With PBEsol, we obtain for the band of the Si-O stretch of OH bonded to Si (mixed with the motion of the slab's own bonds; 2 modes per cell) at the reacting site after the step O-H* + Si(nPr)Cl3 → O-Si(nPr)Cl2* + HCl on α-cristobalite SiO<sub>2</sub>(101) with a single-silanol density of 4.9 nm⁻² (1.6 nm² cell) (remark: the product may have lower forms) a ⟨d⟩ of the stretching bonds of 1.626 angstrom.